Calculated properties

Formula, Symmetry, Functional, Result
Ag8In2Sn, C2/m, r²SCAN, field gradient Vzz (In) -1.65 ×10²¹ V/m²; field gradient's asymmetry (In) 0.17; quadrupole coupling size (In) 30.8 MHz; highest NQR line (In) 5.12 MHz
C19H17Cl2PPd, #2, r2SCAN+rVV10, theoretical least direct gap 2.42 eV
ZnIn3, #166, r²SCAN, formation energy 0.05 eV per atom
PbGaNbO5, #15, r²SCAN, nearest neighbours (Ga–O) 1.84 Å; nearest neighbours (Nb–O) 1.96 Å; nearest neighbours (Pb–O) 2.47 Å